First-principles data

We ran optB88-vdW//rev-vdW-DF2 on the reaction CCHCHCO* → CHCHC* + CO* on Ru(0001) (remark: the same calculation in rev-vdW-DF2 missed its lab check; the saddle is mainly another motion than the bond's breaking) and found that its activation barrier from the adsorbed reactant is 0.75 eV. We ran rev-vdW-DF2 on CCHCCHCHCHCO(a) → CCHCHCHCCHC(a) + O(a) on the Rh(111) facet (remark: this method missed its lab check) and found that its activation barrier from the adsorbed reactant is 1.56 eV. We ran r²SCAN+rVV10//rev-vdW-DF2 on the reaction SiClOC(CH3)(CHC(CH3)(O))* → SiOC(CH3)(CHC(CH3)(O))* + Cl* on Si-terminated CoSi2(111) (remark: the same calculation in rev-vdW-DF2 missed its lab check) and found that its activation barrier from the adsorbed reactant is 1.13 eV. When the dissociation step MoO(NH)(OH)Cl(ad) → MoO(NH)Cl(ad) + OH(ad) on β-Mo$_{2}$N(001) with mixed Mo/N termination is calculated with optB88-vdW//rev-vdW-DF2 (remark: the same calculation in rev-vdW-DF2 missed its lab check), the activation barrier from the adsorbed reactant is 0.95 eV. When CH$_{2}$C(O)CHC(C)O(a) → CHC(O)CHC(C)O(a) + H(a) on the Mo(111) facet is calculated with optB88-vdW//rev-vdW-DF2 (remark: the same calculation in rev-vdW-DF2 missed its lab check), the activation barrier from the adsorbed reactant is 1.17 eV. We ran optB88-vdW//rev-vdW-DF2 on the reaction Cu(CH3N(CH3)CH2CH(CH2)O)(dmap)* → Cu(dmap)* + CH3N(CH3)CH2CH(CH2)O* on Al-terminated θ-CuAl2(001) (dmap: 1-dimethylamino-2-propoxide) (remark: the same calculation in rev-vdW-DF2 missed its lab check; a bond is so stretched that an adsorbate may be little more than its pieces; the barrier may be too low, as DFT didn't follow the whole path) and found that its activation barrier from the adsorbed reactant is 0.05 eV. When the reaction Ti(NH)Br3* → Ti(HBr)NBr2* on N/Ti-terminated TiN(100) is calculated with optB88-vdW//rev-vdW-DF2 (remark: the same calculation in rev-vdW-DF2 missed its lab check), the activation barrier from the adsorbed reactant is 2.60 eV. We ran RPBE//rev-vdW-DF2 on IrF$_{6}$(a) → IrF$_{5}$(a) + F(a) on the Ir(211) facet and found that its activation barrier from the adsorbed reactant is 0.03 eV and its energy of the transition state relative to the gas-phase reactant is -1.72 eV. We ran rev-vdW-DF2 on NH$_{2}$* → NH* + H* on Ni/Si-terminated NiSi(111) (remark: this method missed its lab check) and found that its activation barrier from the adsorbed reactant is 0.87 eV. We ran rev-vdW-DF2 on the reaction Si2* → 2 Si* on Al-terminated γ-TiAl(110) (remark: this method missed its lab check; the saddle has no imaginary mode on a rigid slab) and found that its activation barrier from the adsorbed reactant is 0.53 eV. When H transfer from adsorbed SiH$_{3}$N(CH$_{3}$)$_{2}$ to the Si/Ti-terminated C54-TiSi$_{2}$(131) surface (unit cell with a < b < c) to give SiH$_{2}$N(CH$_{3}$)$_{2}$* and H* is calculated with r²SCAN+rVV10//rev-vdW-DF2 (remark: the same calculation in rev-vdW-DF2 missed its lab check), the activation barrier from the adsorbed reactant is 0.01 eV and the energy of the transition state relative to the gas-phase reactant is -1.94 eV. When the reaction Mo(CH3C(CH2)(CH3)N)((CH3)3CN)(N(CH3)2)2* → Mo((CH3)3CN)(N(CH3)2)2* + CH3C(CH2)(CH3)N* on Si-terminated tetragonal MoSi2(112) is calculated with optB88-vdW//rev-vdW-DF2 (remark: the same calculation in rev-vdW-DF2 missed its lab check; the barrier may be far too high, as the path may not begin at the reactant's lowest pose), the activation barrier from the adsorbed reactant is 1.49 eV. When dissociation of adsorbed Al(CH$_{2}$CHCH$_{2}$) into Al* and CH$_{2}$CHCH$_{2}$* on Al/Rh-terminated RhAl(110) is calculated with RPBE//rev-vdW-DF2, the activation barrier from the adsorbed reactant is 1.16 eV. We ran r²SCAN+rVV10//rev-vdW-DF2 on CHCC* dissociation into CH* and C2* on Cu(111) (remark: the same calculation in rev-vdW-DF2 missed its lab check) and found that its activation barrier from the adsorbed reactant is 1.73 eV. We ran optB88-vdW//rev-vdW-DF2 on the elementary step SiHOH* → OH* + SiH* on the Ru/Si-terminated (110) surface of RuSi in the CsCl structure type (remark: the same calculation in rev-vdW-DF2 missed its lab check) and found that its activation barrier from the adsorbed reactant is 0.97 eV. We ran optB88-vdW//rev-vdW-DF2 on HCHO* → HCO* + H* on Al/Ni-terminated NiAl(110) (remark: the same calculation in rev-vdW-DF2 missed its lab check) and found that its activation barrier from the adsorbed reactant is 0.84 eV and its energy of the transition state relative to the gas-phase reactant is -0.42 eV.